An O atom (bonded to 4 In; 2.74 Å from the defect) at an O vacancy (charge +2; the missing O was bonded to 3 In; nearest metals In at 2.3 Å, In at 2.7 Å, In at 2.8 Å, Zn at 2.9 Å and Zn at 3.0 Å) in non-crystalline In-Zn oxide of metal composition In:Zn = 2:1 was studied in HSE06 on r2SCAN geometries (remark: such values missed their lab check; a learned potential made the glass; includes a lasting rearrangement of the glass; the sign means little, as η is near 1), where its quadrupole coupling C_Q of ¹⁷O equals -2.00 MHz.